Calculated properties

Within r2SCAN+rVV10, trigonal CrMo2S2Se4 (P3m1) (remark: not the ground state; doubtful) is found to have a formation energy of -0.70 eV/atom.
Within PBEsol, orthorhombic Pd3Nb3Ti3ZrHf2 (Cmm2) is found to have a formation energy of -0.34 eV/atom.
rhombohedral Sr2SI2 (R-3m) was studied in rVV10, where its formation energy equals -2.15 eV/atom.
tetragonal Zn2HgCdTe4 (I-4) was studied in r2SCAN+D3(BJ), where its formation energy equals -0.44 eV/atom.
tetragonal Nb2LaBaO6 (P4/mmm) was studied in r2SCAN, where its formation energy equals -3.06 eV/atom.
Within PBEsol, Ca3NF3 (Pm-3m) is found to have a formation energy of -2.89 eV/atom.
Within r2SCAN, AgTaWMo (Pmmm) is found to have a formation energy of 0.40 eV/atom.
Within r2SCAN+D3(BJ), CaMgBiCl (R-3m) is found to have a formation energy of -1.47 eV/atom.
As measured, CaNb2O6 (Pbcn) has a formation enthalpy of -2675.2 kJ/mol (298 K). Within BEEF-vdW, monoclinic calcium metaniobate (C2/m) is found to have a formation energy of -2.96 eV/atom.
Ba2As (Fm-3m) was studied in r2SCAN+D3(BJ), where its formation energy equals -1.12 eV/atom.
Within optB88-vdW, tetragonal SnAg2BeS4 (I-4) is found to have a formation energy of -0.58 eV/atom.
Within SG4, Hf4CN2 (I4/mmm) is found to have a formation energy of -1.41 eV/atom.